Calculated properties

Within HSE06+D3, WOCl4 in I4, #79 (remark: D3 may have made this false; the highest polar mode's) is found to have a TO phonon at Γ of 868 cm⁻¹.
spinel ZnCr2S4 in Fd-3m was studied in PBE+D3 (remark: D3 may have made this false; the highest polar mode's), where its TO phonon at Γ equals 369 cm⁻¹.